According to r2SCAN+rVV10, GaCl3 adsorbed on bare cubic TaN(100), distorted (coverage 0.65 per nm², intact) (remark: partly dissociated, with a bond stretched by over 18%; the thin slab distorts; the surface is metastable, as it has a lower form; at best metastable, as a reacted form is lower in r2SCAN+rVV10) has a min. d(Ga–Ta), adsorbate Ga to surface Ta of 2.66 Å, a min. d(Cl–Ta), adsorbate Cl to surface Ta of 2.49 Å and a largest change in Ga-Cl bond length on adsorption of 0.462 Å.